Simulation summary

According to r²SCAN+rVV10, Fm-3m PbSe(110) on Pca21 ZrO2(110) has a separation work of 0.80 J m-2, a shortest interfacial contact distance of 2.33 angstrom and a dipole-induced potential shift at the interface of 0.67 eV.

At the r²SCAN+rVV10 level, BN(0001) [P6_3/mmc] grown on BaZrO3(100) [Pm-3m] shows a separation work of 0.50 J m-2, a shortest interfacial contact distance of 2.82 angstrom and a dipole-induced potential shift at the interface of -0.54 eV.